- ScInN2 [C2/m]: PBEsol smallest interatomic separation 2.211 Å
- CdSe2O5 [C2/c]: PBEsol smallest interatomic separation 1.678 Å